Calculated properties

Ni-Pd compound NiPd in #123 / r2SCAN meta-GGA / density: 10.69 g/cm³ / energy above competing phases: 43 meV/atom / cohesive energy: 4.35 eV/atom / states at Fermi level: 1.22 per eV per atom
NiAl3 in Pnma / r2SCAN meta-GGA / density: 4.05 g/cm³ / cohesive energy: 4.27 eV/atom / states at Fermi level: 0.264 per eV per atom [experimental value: density 3.95 g/cm³ (ε)]
lithium yttrium selenide LiYSe2 in #166 / DFT (PBE) / density: 4.53 g/cm³ / energy above competing phases: -41 meV/atom / cohesive energy: 4.48 eV/atom
Sr-Ca-Y-Fe compound Sr7CaYFe in #166 / r2SCAN meta-GGA / density: 2.72 g/cm³ / cohesive energy: 2.32 eV/atom
Mg2TeS in #65 / DFT (PBE) / density: 2.93 g/cm³ / energy above competing phases: 52 meV/atom / cohesive energy: 3.23 eV/atom
sodium calcium nickel arsenide NaCaNi4As4 in #129 / r²SCAN+rVV10 / density: 6.20 g/cm³ / energy above competing phases: 2 meV/atom / cohesive energy: 4.09 eV/atom / states at Fermi level: 0.51 per eV per atom
copper uranium oxide CuU3O10 in #2 / r2SCAN meta-GGA / density: 7.56 g/cm³ / energy above competing phases: -5 meV/atom / cohesive energy: 6.37 eV/atom
KCuRu2O6 in C2/m / r²SCAN+rVV10 / density: 4.70 g/cm³ / cohesive energy: 4.73 eV/atom / states at Fermi level: 0.33 per eV per atom
MgAl2GeO6 in #146 / r2SCAN meta-GGA / density: 4.55 g/cm³ / cohesive energy: 5.78 eV/atom
CaIn2S4 in Imma / r2SCAN meta-GGA / density: 3.90 g/cm³ / energy above competing phases: 45 meV/atom / cohesive energy: 3.88 eV/atom [experimental value: CaIn2S4 (spinel, Fd-3m): density 4.1 g/cm³]
potassium copper chromium fluoride KCuCrF6 in #99 / r²SCAN+U / density: 3.56 g/cm³ / energy above competing phases: 35 meV/atom
ErMgNi4 in F-43m / DFT (PBE) / density: 8.34 g/cm³ / energy above competing phases: -54 meV/atom / states at Fermi level: 0.80 per eV per atom
Rb2PdBrF3 in #38 / r2SCAN meta-GGA / density: 4.35 g/cm³ / energy above competing phases: -6 meV/atom / cohesive energy: 3.49 eV/atom
cesium tantalum sulfide CsTaS3 in #186 / r²SCAN+rVV10 / density: 4.96 g/cm³ / energy above competing phases: 13 meV/atom / cohesive energy: 5.03 eV/atom
Ca5In2Te3Cl10 in R-3m / r²SCAN+rVV10 / density: 3.39 g/cm³ / energy above competing phases: 40 meV/atom / cohesive energy: 4.02 eV/atom / states at Fermi level: 0.09 per eV per atom
D022-TiGa3 in #139 / r2SCAN meta-GGA / density: 6.91 g/cm³ / energy above competing phases: -35 meV/atom / cohesive energy: 3.70 eV/atom / states at Fermi level: 0.33 per eV per atom
thorium iron silicide ThFeSi in #129 / r2SCAN meta-GGA / density: 9.12 g/cm³ / energy above competing phases: 3 meV/atom / cohesive energy: 5.60 eV/atom / states at Fermi level: 0.58 per eV per atom
strontium manganese platinum oxide Sr2MnPtO6 in #87 / DFT (PBE) / density: 7.17 g/cm³ / energy above competing phases: 117 meV/atom / cohesive energy: 4.97 eV/atom / states at Fermi level: 0.32 per eV per atom
barium lanthanum titanium oxide Ba3La2Ti3O12 in #146, ISPIN = 1 / r²SCAN+U / density: 5.58 g/cm³
BaFe2O4 in I-4 / r²SCAN+U / density: 4.29 g/cm³ [experimental value: BaFe2O4 (hexagonal, P63/mmc): density 4.78 g/cm³ (298 K, X-ray)]
barium manganese oxide Ba3Mn2O8 in #166 / r2SCAN meta-GGA / density: 5.34 g/cm³ / energy above competing phases: -63 meV/atom / cohesive energy: 5.28 eV/atom [experimental value: density 5.25 g/cm³]
uranium silver germanide UAg2Ge2 in #139 / DFT (PBE) / density: 9.94 g/cm³ / energy above competing phases: 147 meV/atom / cohesive energy: 3.79 eV/atom / states at Fermi level: 0.60 per eV per atom
Tl2Pt3SeS3 in #2 / r²SCAN+rVV10 / density: 9.92 g/cm³ / energy above competing phases: 49 meV/atom / cohesive energy: 4.34 eV/atom
CuSnF8 in C2/m / optB86b-vdW / density: 4.34 g/cm³ / energy above competing phases: 67 meV/atom